{"compound": "threefold-coordinated N with a dangling bond (bonded to three Ga) near SiO2/GaN interfaces on polar GaN faces", "system": "0.9 Å into the GaN from interface 2, the N face, (000-1), of GaN against SiO2, total charge 0, reaction: N• + H2 → N-H + H", "method": "HISS", "remark": "one path at one site in one model; a higher saddle may be missing; not checked against measurements", "apparent reaction barrier measured from the isolated neutral dangling bond and gaseous H2 [eV]": 1.05}
{"compound": "(Ga2Al)≡N• dangling bond near the Si3N4/polar Al0.25Ga0.75N interfaces", "system": "0.9 Å into the Al0.25Ga0.75N from interface 2, the N face, (000-1), of Al0.25Ga0.75N against Si3N4, total charge 0, reaction: N• + H2 → N-H + H", "method": "LC-ωPBE", "remark": "one path at one site in one model; the released atom ends up bonded, not free; an end point may not be fully relaxed; more than one step, with one saddle converged; not checked against measurements", "apparent reaction barrier measured from the isolated neutral dangling bond and gaseous H2 [eV]": 0.50}
{"compound": "Si dangling bond back-bonded to three O atoms near the Si(001)/SiO2 interface, model 2", "system": "2.6 Å into the amorphous SiO2 from interface 1, total charge 0, reaction: Si• + H2 → Si-H + H", "method": "HSE06", "remark": "one path at one site in one model; this method missed its lab check", "apparent reaction barrier measured from the isolated neutral dangling bond and gaseous H2 [eV]": 0.72, "reaction energy for infinitely separated reactants and products [eV]": 0.28}
{"compound": "Ge_2Si≡Ge• centre near the interface of SiO2 on relaxed Si0.25Ge0.75(001)", "system": "0.5 Å into the Si0.25Ge0.75 from interface 2, total charge 0, reaction: Ge• + H2 → Ge-H + H", "method": "LC-ωPBE", "remark": "one path at one site in one model; the released atom ends up bonded, not free; more than one step, with one saddle converged; the same calculation in HSE06 missed its lab check", "apparent reaction barrier measured from the isolated neutral dangling bond and gaseous H2 [eV]": 1.32}
{"compound": "threefold-coordinated N with a dangling bond (bonded to three Ga) near Si3N4/GaN interfaces on polar GaN faces", "system": "0.9 Å into the GaN from interface 2, the N face, (000-1), of GaN against Si3N4, total charge 0, reaction: N• + H2 → N-H + H", "method": "HSE06", "remark": "one path at one site in one model; the released atom ends up bonded, not free; an end point may not be fully relaxed; more than one step, with one saddle converged; not checked against measurements", "apparent reaction barrier measured from the isolated neutral dangling bond and gaseous H2 [eV]": 0.44}